Q: What does GGA-PBEsol give for RuTi$_2$O$_6$ (space group P312, no. 149) (biaxially strained by +0.75% in the (0001) plane)?
A: The magnetic moment is 0.21 μB per atom.

Task: estimate the r²SCAN result for K3NbO2SeS (space group Cmc21).
Answer: hole mass (harmonic mean over directions) 1.851 m_e and energy relative to the Cm order 0.244 meV/atom